{"compound": "Cu2MnWTe5", "space_group": "C2", "method": "r2SCAN+rVV10", "ρ [g/cm3]": 7.14, "E_coh [eV atom⁻¹]": 3.78, "Fermi-level density of states [per eV per atom]": 0.31}
{"compound": "La3WN5", "space_group": "P4/ncc", "system": "no spin", "method": "r2SCAN meta-GGA", "ρ [g/cm3]": 7.63, "E_coh [eV atom⁻¹]": 6.31}
{"compound": "PaZr3Re6Os2", "space_group": "P3m1", "method": "r2SCAN meta-GGA", "ρ [g/cm3]": 15.78, "decomposition energy ΔEd (compound minus competing phases) [meV atom⁻¹]": 50, "E_coh [eV atom⁻¹]": 7.44, "Fermi-level density of states [per eV per atom]": 0.81}
{"compound": "Cs4Pb2CoMnF12", "space_group": "C2", "method": "r2SCAN meta-GGA", "ρ [g/cm3]": 5.64, "decomposition energy ΔEd (compound minus competing phases) [meV atom⁻¹]": 33, "E_coh [eV atom⁻¹]": 4.06}